Simulation summary

Crystal	Case	Method	Remark	Common logarithm of the forward reaction rate coefficient (per second, from the adsorbed state) at 250 °C
methylated amorphous SiO2 (a model of SiOCH), with 2.8 Si-CH3 and 1.4 OH per nm²	reaction O-H* + Hf(MeCp)2Me2 → O-Hf(MeCp)Me2* + MeCpH (Hf(MeCp)2Me2 = dimethylbis(methylcyclopentadienyl)hafnium), 1.45 nm² cell, gas at 10 Pa	transition-state theory on rev-vdW-DF2//r²SCAN+rVV10	this method missed its lab check on sticking probabilities; one patch of a glass that a learned potential made; the slab may have a lower form; with estimated vibrations	-0.5